Q: What does r²SCAN give for Fe$_{3}$Ir$_{3}$Ga$_{2}$ (P$\bar{4}$m2, #115)?
A: The ρ is 13.83 g cm⁻³, the energy relative to the most stable decomposition products is -10 meV atom⁻¹, the cohesive energy (E$_{coh}$) is 5.46 eV/atom and the D(E$_{F}$) is 0.41 per eV per atom.

Task: estimate the r²SCAN result for Sc$_{6}$Ni$_{16}$P$_{7}$ (Fm$\bar{3}$m, #225).
Answer: formation energy from the elements -0.81 eV/atom

Task: estimate the PBEsol, harmonic result for Ba$_{2}$SbI (Fm$\bar{3}$m, #225).
Answer: lowest Γ-point optical phonon frequency (PBEsol, negative if imaginary) 69 1/cm, ω$_{max}$(Γ) (PBEsol, no NAC) 87 1/cm, minimum phonon wavenumber over wave vectors that double the unit cell (DFT-PBEsol, negative when imaginary) 22 1/cm, largest imaginary phonon frequency from PBEsol (shown as negative, 0 if none) 0 1/cm, ω$_{max}$ (PBEsol phonons) 122 1/cm and PBEsol mean phonon frequency ⟨ω⟩ 69 1/cm

Q: What does PBEsol+DMFT at 600 K, paramagnetic give for PdCrCl$_{6}$ (C2/m, #12)?
A: The largest long-lived local moment along one axis in paramagnetic DMFT is 3.1 μB and the paramagnetic DFT+DMFT gap is 0.5 eV.

Q: What does r2SCAN+U give for YMo$_{3}$O$_{6}$ (R3, #146)?
A: The energy relative to the most stable decomposition products is 46 meV atom⁻¹.

Q: What does r2SCAN+rVV10 give for Li$_{7}$Pr$_{2}$C (C2/m, #12)?
A: The ρ is 2.52 g cm⁻³, the energy relative to the most stable decomposition products is 15 meV atom⁻¹ and the D(E$_{F}$) is 0.54 per eV per atom.

Q: What does GGA-PBE give for VO$_{2}$ (Pmn2$_{1}$, #31)?
A: The largest atom-resolved magnetic moment is 0.64 μB, the saturation magnetisation μ_0M_s is 0.00 T, the abs(P(E$_{F}$)) is 0.0 % and the energy of the lowest non-ferromagnetic order relative to the ferromagnetic state is -14 meV per magnetic atom.

Task: estimate the r²SCAN result for YPtGa$_{2}$ (Cmcm, #63).
Answer: modulus of rigidity (G) 59 GPa and Young's modulus (Y) 153 GPa

Q: What does r²SCAN give for Li2CrH7 (I4/mmm)?
A: The magnetization M is 0.00 Bohr magnetons per atom.

Task: estimate the r2SCAN+rVV10 result for GdLuS3 (Cmcm).
Answer: modulus of rigidity (G) 36 GPa and Young's modulus (Y) 94 GPa

Task: estimate the r2SCAN+U result for Na$_{2}$Mn$_{3}$O$_{7}$ (P$\bar{1}$, #2) (remark: the magnetic order is undecided).
Answer: magnetization M 0.75 Bohr magnetons per atom

Task: estimate the r2SCAN+U result for Ag$_{3}$NiCl$_{8}$ (R$\bar{3}$, #148).
Answer: atomic volume 23.7 Å³/atom

Q: What does r2SCAN+rVV10 give for B$_{2}$O$_{3}$ (P2$_{1}$/m, #11)?
A: The modulus of rigidity (G) is 30 GPa and the Young's modulus (Y) is 71 GPa.
As measured, B2O3 (amorphous) has a Young's modulus of 17 GPa. As measured, B2O3 (amorphous, glass) has a shear modulus of 6.55 GPa (298 K).

Task: estimate the GGA-PBEsol result for Cu3Au-type Ni$_{3}$In.
Answer: ρ 9.67 g cm⁻³ and D(E$_{F}$) 1.02 per eV per atom

Q: What does r²SCAN give for HfPt$_{5}$ (F$\bar{4}$3m, #216)?
A: The formation energy from the elements is -0.56 eV/atom.

Q: What does GGA-PBE give for CaSO$_{4}$ (I4$_{1}$/a, #88)?
A: The ρ is 3.17 g cm⁻³ and the cohesive energy (E$_{coh}$) is 5.02 eV/atom.
Measurements on CaSO4 (Cmcm) find a cohesive energy of 2887.8 kJ/mol (298 K, standard enthalpy of atomisation). Measurements on CaSO4 (anhydrite, Cmcm) find a density of 2.98 g/cm³.

Task: estimate the r²SCAN result for Li3Sn (R-3m).
Answer: atomic volume 17.9 Å³/atom

Q: What does GGA-PBE give for YAu$_{3}$ (P6$_{3}$/mmc, #194)?
A: The magnetization M is 0.00 Bohr magnetons per atom.

Task: estimate the r²SCAN result for Ba$_{2}$Sr$_{2}$Ru$_{2}$O$_{9}$ (P321, #150).
Answer: ρ 6.07 g cm⁻³, energy relative to the most stable decomposition products 18 meV atom⁻¹ and cohesive energy (E$_{coh}$) 5.36 eV/atom

Task: estimate the r2SCAN+rVV10 result for Cs2NiSnCl6 (R-3m).
Answer: atomic volume 29.0 Å³/atom

Q: What does r²SCAN give for Cu2HgSiS4 (Pmn21)?
A: The ρ is 5.23 g cm⁻³, the energy relative to the most stable decomposition products is -2 meV atom⁻¹ and the cohesive energy (E$_{coh}$) is 3.59 eV/atom.
As measured, Cu2HgSiS4 (Pmn21) has a density of 5.218 g/cm³ (wurtz-stannite, 300 K, X-ray).

Q: What does r2SCAN+D4 give for (SCl$_{3}$)(BrCl$_{4}$) (Cm, #8)?
A: The ρ is 2.30 g cm⁻³ and the energy relative to the most stable decomposition products is 50 meV atom⁻¹.

Q: What does GGA-PBE give for GdMg$_{7}$ (Cmcm, #63)?
A: The largest atom-resolved magnetic moment is 7.18 μB, the saturation magnetisation μ_0M_s is 0.00 T, the abs(P(E$_{F}$)) is 0.0 % and the energy of the lowest non-ferromagnetic order relative to the ferromagnetic state is -8 meV per magnetic atom.

Task: estimate the GGA-PBE result for antifluorite Be$_{2}$C.
Answer: magnetization M 0.00 Bohr magnetons per atom

Task: estimate the r²SCAN result for LaIr3PtBe4 (I4mm).
Answer: ρ 12.39 g cm⁻³, cohesive energy (E$_{coh}$) 5.80 eV/atom and D(E$_{F}$) 0.28 per eV per atom

Task: estimate the r²SCAN result for Mn$_{5}$VN$_{4}$ (Cmmm, #65).
Answer: ρ 5.99 g cm⁻³, energy relative to the most stable decomposition products 86 meV atom⁻¹, cohesive energy (E$_{coh}$) 4.62 eV/atom and D(E$_{F}$) 0.47 per eV per atom

Q: What does r²SCAN give for TlCuHg2Te4 (I-42m)?
A: The atomic volume is 33.4 Å³/atom.

Task: estimate the r²SCAN result for Ni$_{3}$ZnGa$_{2}$ (P$\bar{3}$m1, #164).
Answer: bulk modulus K 174 GPa

Q: What does r2SCAN+U give for LiNiMnO$_{4}$ (P2/m, #10)?
A: The calculated direct gap E$_{g}$^dir is 1.05 eV.

Q: What does r2SCAN+U give for Rb3MoCl6 (R-3)?
A: The magnetization M is 0.30 Bohr magnetons per atom.

Q: What does HSE06 give for Cs$_{2}$InBSe$_{5}$ (Cc, #9)?
A: The calculated band-gap energy is 2.99 eV.

Task: estimate the GGA-PBE result for CaAl$_{2}$Se$_{4}$ (I$\bar{4}$, #82).
Answer: magnetization M 0.00 Bohr magnetons per atom